Simulation summary

DFT-LDA predicts that Hf2SnSiO8 (Cmmm) has an average volume per atom of 10.8 Å³ per atom.